Calculated properties

Crystal, Space group, System, Theory, Remark, Surface energy γ [J/m^2]
(110)-oriented W₃MoN₄ surface, #31, 8.1 Å film, r²SCAN, -, 1.68
(101̄1)-oriented Sc₂Hf₂Zr surface, #166, 8.2 Å film, HSE06, doubtful: it includes the strain energy of another functional's geometry, 1.63
(110)-oriented ZrCd surface, #129, 8.7 Å film, HISS, doubtful: it includes the strain energy of another functional's geometry, 1.48
CaNiSi3, I4mm, "(100) surface, 6.1 Å film", BEEF-vdW, doubtful: it includes the strain energy of another functional's geometry, 1.03
(112̄0)-oriented Hf₂ZnC surface, #166, 4.9 Å film, PBEsol, -, 2.50
(010)-oriented Sc₆As₅Se surface, #12, 11.5 Å film, LDA, doubtful: it includes the strain energy of another functional's geometry, 1.76
(001)-oriented Sc₆Ag₅Sn surface, #71, 14.4 Å film, MACE-MPA-0 (machine-learned potential), -, 1.10
(100)-oriented SrCu₄Ga₄ surface, #87, 8.3 Å film, r²SCAN, -, 1.02
(001)-oriented UWC₂ surface, #62, 16.5 Å film, MACE-MPA-0 (machine-learned potential), -, 2.89
(010)-oriented La₄CoCl₅ surface, #12, 8.7 Å film, PBEsol, -, 0.58
InSn2Se4, I-42d, "(110) surface, 10.4 Å film", MS-B86bl, doubtful: it includes the strain energy of another functional's geometry, 0.26
Mg2YAg, F-43m, "(110) surface, 5.0 Å film", HSEsol+SOC, doubtful: it includes the strain energy of another functional's geometry, 0.97
(100)-oriented Y₄SiAs₂Se surface, #119, 8.6 Å film, SOGGA, doubtful: it includes the strain energy of another functional's geometry, 0.84
Ta5W4Ru, P4/mmm, "(110) surface, 4.5 Å film", PBEsol, -, 3.10
(110)-oriented Sc₅AuAl₄ surface, #123, 9.5 Å film, r²SCAN, -, 1.34
(100)-oriented IrIn surface, #12, 12.0 Å film, HSE06, doubtful: it includes the strain energy of another functional's geometry, 1.62
(010)-oriented ZrNbSi surface, #62, 3.6 Å film, MS-PBEl, doubtful: it includes the strain energy of another functional's geometry, 2.26
(112̄0)-oriented Zr₂GaC surface, #160, 4.9 Å film, r²SCAN, -, 2.02
(111)-oriented Sc₂Ir₆B surface, #225, 9.2 Å film, LDA, doubtful: it includes the strain energy of another functional's geometry, 3.03
(100)-oriented SrRuP surface, #129, 8.0 Å film, HSE06, doubtful: it includes the strain energy of another functional's geometry, 1.23
(100)-oriented Ti₃MoC₄ surface, #139, 4.3 Å film, HSE06, doubtful: it includes the strain energy of another functional's geometry, 1.81
(010)-oriented CaBiS₂Br surface, #12, 8.0 Å film, r²SCAN, -, 0.45
Mg3RhPt2, P-3m1, "(10-10) surface, 11.4 Å film", HSE06, doubtful: it includes the strain energy of another functional's geometry, 1.85
UPAs, P4/nmm, "(100) surface, 3.8 Å film", MACE-MPA-0 (machine-learned potential), -, 1.09